F-43m 3C-SiC with Sn impurities filling 3.12% of the C sites (N_Sn = 1.5×10²¹ cm⁻³), non-SOC calculation, ordered array of neutral impurities, host at its undoped r2SCAN lattice constants by r2SCAN meta-GGA (remark: not checked against measurements) => conduction band edge shift ΔEc on doping (lowest split level) -0.306 eV, unfolding weight of the lowest-energy CBM sublevel 31 %, doping-induced energy shift of the second level from the bottom of the split CB edge manifold 0.113 eV, spectral weight of the second-lowest level of the split conduction band edge 65 %
4H-SiC (P63mc) with Ga on 1.56% of the C sites (7.6×10²⁰ cm⁻³), periodic array of neutral dopants, site beside 4 Si (hexagonal), at the undoped r2SCAN lattice, site symmetry 3m, no spin-orbit coupling by r2SCAN meta-GGA (remark: not checked against measurements; another form is close in energy, and other methods may prefer it) => energy shift of the lowest minority-spin split CBM level relative to the undoped host -0.079 eV, spectral weight of the lowest level of the split conduction band edge (minority spin) 30 %, dopant-induced shift ΔE of the second-lowest sublevel of the minority-spin conduction-band edge 0.044 eV, spectral weight of the second-lowest CBM-derived level (minority spin) 66 %